formula  space group  case  theory  result
orthorhombic PbSi4CGe4  Imm2  +1% biaxial strain in the (001) plane  DFT-LDA  atomic volume 20 Å³/atom
cubic SnSTe  F-43m  on the lattice of MoSTe  CHGNet 0.3.0 (machine-learned potential)  K_0 137 GPa